At the r2SCAN level, Zr₂Ru₅InB₂ (P4/mbm) shows a shortest Ru–B distance of 2.19 Å, a shortest Ru–In distance of 2.71 Å and a shortest Zr–B distance of 2.71 Å.